{"formula": "Si substituting for Ni at the metastable form of the coincidence interface of Si-terminated NiSi2(111) with N-terminated TiN(111)", "case": "one antisite atom per 0.88 nm², matched at 7:12 surface cells, rotated by 10.9°, TiN strained by -2.8% and -2.8%", "xc": "r²SCAN", "remark": "not checked against measurements; an idealized interface, with no sites tried inside the TiN; the clean interface may be only metastable; the conductor would break within itself first; the fracture surfaces are metastable", "free-surface segregation energy from a substitutional site in bulk NiSi2 (negative if bound) (antisite atom on the NiSi2 fracture surface) [eV]": -3.10}